Calculated properties

* N-decorated O vacancy near the interface of amorphous SiO$_{2}$ on amorphous InGaZnO$_{4}$, 2.2 Å deep in a-InGaZnO$_{4}$, measured from interface 1: HSE06 (remark: one site in one model; a metastable level; the glass itself may hold the carrier; includes a wider rearrangement of the stack; this method missed its lab check) thermodynamic transition level ε(+2/+1) relative to the valence band maximum of amorphous InGaZnO$_{4}$ 2.44 eV
* O vacancy with 2 added H atoms near the amorphous Al$_{2}$O$_{3}$/amorphous InGaZnO$_{4}$ interface, 5.1 Å deep in a-Al$_{2}$O$_{3}$, measured from interface 2: TASK (remark: one site in one model; the passivant doesn't stay bonded at the defect; includes a wider rearrangement of the stack; an unsure charge correction; the same calculation in HSE06 missed its lab check) thermodynamic transition level ε(+4/+2) relative to the valence band maximum of amorphous InGaZnO$_{4}$ 1.81 eV